Crystal & Space group & Case & Functional & Remark & Result \\
\hline
GaIrCaSrO$_{6}$ & No. 8 & +2% uniaxial strain along [001] & SevenNet-l3i5 (machine-learned potential) & - & energy relative to the unstrained cell 2.793 meV/atom; uniaxial stress, positive in tension 3.750 GPa \\
NbMo & Pm-3m & - & TPSS & doubtful: it includes the strain energy of another functional's geometry & energy of formation -0.13 eV/atom \\
Cd$_{2}$HgTe$_{3}$ & No. 8 & on the lattice of HgZn2Te3 & PBEsol & - & mean distance to the nearest neighbour 2.686 Å; mean distance from the Cd site to its 4 nearest neighbours 2.685 Å \\
Cu$_{5}$Hg & No. 189 & - & HISS & - & density of states within about 0.2 eV of the Fermi level 0.213 states/eV per atom \\